Calculated properties

Calculations on thallium cadmium chloride [Pnma] with r2SCAN+rVV10 yield a theoretical energy band gap of 3.49 eV. With DFT (r2SCAN), we obtain for Ni5RhIn3Sn3 [Pmm2] a magnetic moment of 0.00 μB per atom. Calculations on cryolite (sodium hexafluoroaluminate) with DFT (r2SCAN) yield a theoretical energy band gap of 7.81 eV. Calculations on CeRhIn [P-62m] with DFT-PBE yield a theoretical energy band gap of 0.00 eV.